DFT results

Na2HgSiSe4 [I-42m] by BLYP -> lowest optical phonon frequency at Γ (imaginary shown as negative) 30.29 cm^-1
Sr2PdCu [R3m] by HSE -> volume 32.9 Å3/atom
AgMn2InTe4 [I-42m] by HSE -> volume 33.3 Å3/atom
wurtzite beryllium telluride [P63mc], biaxially strained by -0.75% in the (11-20) plane by GGA-PBEsol -> lowest optical phonon frequency at Γ (imaginary shown as negative) 64.24 cm^-1, directionally averaged lattice thermal conductivity κ_L at 300 K 69.80 W/(m·K), lattice thermal conductivity perpendicular to the c axis at 300 K 71.25 W/(m·K), lattice contribution to the c-axis thermal conductivity at 300 K 66.90 W/(m·K), κ_l,avg (300 K, no isotope scattering) 131.6 W/(m·K)
VIr2Zn [P4/mmm], P = 4 GPa by HSE -> volume 13.5 Å3/atom
MoGaN2 [P3m1] by LAK -> volume 12.1 Å3/atom
Ba2Ca2IBr7 [Cm] by rVV10 -> directional harmonic mean hole mass ⟨1/m_h*⟩⁻¹ 1.094 mₑ, isotropic shear modulus μ (Hill approximation) 6.50 GPa, aggregate Young's modulus Y (VRH) 16.96 GPa, Poisson's ratio ν_H in the Hill approximation 0.304
InNiSb [F-43m] by GGA-PBEsol -> electronic density of states near the Fermi level (within about 0.2 eV) 0.365 states/eV per atom, average Fermi velocity 7.487 10⁵ m/s, isotropic shear modulus μ (Hill approximation) 37.45 GPa, aggregate Young's modulus Y (VRH) 99.43 GPa, elastic stiffness constant C11 157.5 GPa, elastic stiffness constant C12 65.47 GPa
In5N2P2Sb [R3m] by r²SCAN -> mass per unit volume 5.686 g/cm3, average nearest-neighbor distance 2.356 Å, unit-cell parameter a 3.967 Å, unit cell dimension c 50.52 Å, average first-shell bond length around the In site 2.384 Å
Hf4AsPTe4 [C2/m] by HISS (remark: doubtful: it includes the strain energy of another functional's geometry) -> excess enthalpy over a mechanical mixture of R-3m Hf2PTe2 and R-3m Hf2AsTe2 1.142 meV atom⁻¹
Na2SrSnBr6 [R3] by MACE-MPA-0 (machine-learned potential) -> K_0 19 GPa
Ga3AlN3P [R3m], +2% biaxial strain in the (0001) plane, other dimensions held by HSE -> calculated energy band gap 0.97 eV
Mg2Cd2SeTe3 [Fmm2] by r²SCAN -> conduction-band effective mass 0.16 mₑ
CaMg3Te4 [P-43m] by GGA-PBEsol -> ε_∞ (isotropic average) 5.284, directionally averaged lattice thermal conductivity κ_L at 300 K 2.455 W/(m·K), κ_l,avg (300 K, no isotope scattering) 2.495 W/(m·K), mean long-wavelength refractive index 2.299, birefringence (n_e − n_o) 0.000
ZrSn2SSe5 [P3m1] by rVV10 (remark: without LO-TO splitting) -> maximum zone-center phonon frequency (no LO-TO splitting) 292 cm^-1
Ba3SiSe4O [R3m] by r²SCAN -> conduction-band effective mass 0.68 mₑ
B7N5P2 [I-4m2], P = 20 GPa by GGA-PBEsol (remark: without LO-TO splitting) -> maximum zone-center phonon frequency (no LO-TO splitting) 1179 cm^-1
SiGeO4 [I-4m2] by GGA-PBEsol -> volume 9.6 Å3/atom
Fr2RbBiH5F [I4mm] by PET-MAD-S 1.6 (machine-learned potential) (remark: doubtful: the cell and its end members may not have kept one structure) -> excess enthalpy over a mechanical mixture of Fm-3m Fr2RbBiF6 and Fm-3m Fr2RbBiH6 -17.09 meV atom⁻¹
Li3Zn [I4/mmm] by PET-OMAD-S (machine-learned potential) -> lowest optical phonon frequency at Γ (imaginary shown as negative) 177.3 cm^-1
BaAg2SnS2Se2 [C2], biaxially strained by -2% in the (001) plane by HSE -> maximum distance from Ag to its first-shell neighbors 3.223 Å, perpendicular strain ε_⊥ along the (001) normal 1.654 %
SrPtGe3 [I4mm], +3.6% uniaxial deformation along [001] by r²SCAN (remark: without LO-TO splitting) -> maximum zone-center phonon frequency (no LO-TO splitting) 215 cm^-1
Ca4Mg2Te5S [C2/m] by EV93 -> ε_∞ (isotropic average) 6.529, mean long-wavelength refractive index 2.555
PtAu5 [C2/m] by WC -> volume 17.0 Å3/atom